According to DFT-PBE, BaEuO2 (Fd-3m) has an average volume per atom of 18.6 Å3/atom.
According to r²SCAN+rVV10, Ra2Ba3Br10 (Amm2) has an average volume per atom of 34.7 Å3/atom.
At the r²SCAN+U level, LiCuNiF6 (R3) shows an average volume per atom of 10.8 Å3/atom.
At the DFT (r2SCAN) level, Ir5Sn7 (I4mm) shows an average volume per atom of 19.9 Å3/atom.
According to DFT (r2SCAN), Li3Sc5Rh2Cd2 (F-43m) (ISPIN = 1) has an average volume per atom of 21.1 Å3/atom.
According to DFT (r2SCAN), ZnTiN2 (P3m1) has an average volume per atom of 10.6 Å3/atom.
According to DFT (r2SCAN), ArSi3O6 (I4_1/amd) has an average volume per atom of 15.4 Å3/atom.
According to r²SCAN+U, V3Mo2O13 (C2/m) has an average volume per atom of 12.5 Å3/atom.